Calculated properties

Rb2LiNbTe4 in Fddd
functional: r2SCAN+rVV10
calculated minimum direct band gap: 1.27 eV

hexagonal Li-Pt compound LiPt in P-6m2
functional: r2SCAN+D4
net spin moment: 0.00 μB per atom

WRe in P21/m
functional: r2SCAN
net spin moment: 0.00 μB per atom

CsThCuPo3 in P21/m, (100) surface
functional: r2SCAN+rVV10
surface energy σ: 0.26 J m⁻²

orthorhombic AlZnPSe in Pmn2₁
functional: HSE06
calculated minimum direct band gap: 3.12 eV
calculated band gap with SOC: 3.03 eV

YSnS2I in Pnma
functional: r2SCAN+rVV10
ρ_calc: 4.49 g/cm³
energy above the lowest-energy combination of other phases: 77 meV/atom
E_coh per atom: 4.49 eV per atom

MgCdZn3O5 in P21/c
functional: HSE06
heat of formation: -1.64 eV per atom

monoclinic ordered BeGe₀.₅Si₀.₅As₂ in Pc
functional: r2SCAN
ion-clamped dielectric constant (r²SCAN): 10.32

orthorhombic V-Pt compound V₂Pt in Cmcm
functional: r2SCAN
Wulff-averaged surface energy: 2.27 J m⁻²
flatness of the Wulff construction: 1.11
elongation of the Wulff polyhedron: 1.08
E_f of a 5 nm nanoparticle: -0.171 eV per atom

tetragonal ordered Mg₀.₅Cd₀.₅Se (100) in P-4m2, against: water
functional: band alignment (HSE06, as a correction to r2SCAN+rVV10)
remark: from the mean of two faces 0.3 eV apart
HER driving force of conduction-band electrons at pH 7 from HSE06: 0.06 eV
HSE06 driving force for water oxidation at pH 7: 1.31 eV
minimum HSE06 band-edge margin of the lowest-energy surface for straddling the water redox potentials at neutral pH: 0.06 eV

orthorhombic cesium magnesium bismuth telluride CsMg₂BiTe in Pnma
functional: HSE06+D3
heat of formation: -0.82 eV per atom

monoclinic silver copper oxide AgCu₂O₄ in P2₁
functional: r2SCAN
heat of formation: -0.47 eV per atom